Calculated properties

| crystal | space group | system | method | work function φ [eV] |
|---|---|---|---|---|
| ScPtGe | Pnma | (001) surface, 14.8 Å film | LDA | 3.77 |
| tetragonal Sc$_{3}$PdAg$_{2}$ | P4/mmm, #123 | (110) face, 9.4 Å film | HISS | 3.55 |
| tetragonal Ta$_{2}$NbGe$_{2}$ | P4/mbm, #127 | (100) face, 10.2 Å film | PBEsol | 4.50 |
| monoclinic Y$_{2}$IrNi | P2$_{1}$/m, #11 | (100) face, 5.2 Å film | LDA | 2.39 |